First-principles data

- free-standing rutile (P42/mnm) TiO<sub>2</sub>(100) slab with 6 cation layers, 2 by 2 cell, each surface having taken up 1 NH<sub>3</sub> for every 54 Å²: r2SCAN on r2SCAN+rVV10 geometries (remark: not checked against measurements; these methods wrongly put other TiO2 phases below rutile) energy with respect to bulk rutile (P42/mnm) and gas-phase NH<sub>3</sub> at 0 K 152.4 meV per cation